Computed values

Task: estimate the DFT-r2SCAN result for monoclinic In3GaP3As [No. 8] (remark: without LO-TO splitting).
Answer: highest phonon wavenumber at q = 0 (without LO–TO splitting) 350 cm^-1

Task: estimate the DFT-HSE06 result for Mn3PtC [P-4m2] (remark: doubtful).
Answer: V/N 13.3 A^3/atom

Q: What does r2SCAN+SOC give for rhombohedral Ti2AuC [No. 166]?
A: The E_f is -0.78 eV atom⁻¹.

Task: estimate the DFT-PBEsol result for LaInSe2 [Pmn21].
Answer: V/N 25.8 A^3/atom